DFT results

Task: estimate the r2SCAN on HSE06 geometries result for Hf on Y's site next to interstitial O in cubic Y2O3 in Ia-3 (charge 0, spin 1/2, on the Y site with 6 O at a mean 2.28 Å, about C1 symmetry, nucleus: Y with 6 O at 2.25 to 2.30 Å, 4.15 Å from the atom with the most spin) (remark: this charge is never the stable one; the isotropic part lacks core polarization).
Answer: isotropic hyperfine constant a of yttrium-89 -4.02 MHz and axial component b of the ⁸⁹Y hyperfine tensor (where A∥ = a + 2b) -1.64 MHz